First-principles data

## Ga7AlSe7S (space group P3m1), neutral Al-on-Ga antisite (site 4 of 7), 48-atom cell
BEEF-vdW results
calculated largest spacing between adjacent energy levels near the Fermi level: 1.207 eV
calculated gap between the highest occupied and lowest unoccupied levels: 1.207 eV

## monoclinic lead cadmium sulfide (PbCd3S4) (space group #8)
r2SCAN results
cell volume per atom: 26 Å³/atom

## Zr2S3Se (space group Pmn21), sheet, 1 layer
rVV10 results
electron affinity (EA): 5.4 eV

## rhombohedral Cd5S3Te2 (space group #160), chlorine at the sulfur position (site 2 of 3), substitution level 1/12
r2SCAN+D4+SOC results
remark: doubtful: it includes the strain energy of another functional's geometry
energy of substitution: 0.5 eV

## monoclinic zirconium sulfide (Zr5S2) (space group #15), (001) surface plane, 9.6 Å thick
BEEF-vdW results
remark: doubtful: it includes the strain energy of another functional's geometry
γ_surf: 1.7 J/m2

## hexagonal zirconium iron antimonide (ZrFeSb) (space group #186), (10-10) surface plane, 11.2 Å thick
PBEsol results
calculated band gap: 0.0 eV

## hexagonal manganese aluminum tin carbide (Mn4AlSnC2) (space group #187)
r2SCAN results
remark: not the ground state; doubtful
ΔH_f: -0.1 eV/atom

## tetragonal Nb-Rh-Al compound NbRhAl2 (space group #123)
HSE06 results
calculated band gap: 0.0 eV

## monoclinic palladium gold telluride (Pd3AuTe8) (space group #12)
LDA results
DOS within ~0.4 eV of E_F: 0.515 states/eV per atom

## rhombohedral Te2As2Se (space group #166), isolated sheet, 3 monolayers
mTASK results
electron affinity (EA): 3.5 eV

## Sc4IrCu2Al (space group R-3m), Pd substituting for Cu, 1 in 8
HISS results
DOS within ~0.4 eV of E_F: 0.446 states/eV per atom

## ZrTi6Sb6 (space group P6/mmm), (10-11) surface, 12.9 Å film
vdW-DF2 results
calculated band gap: 0.0 eV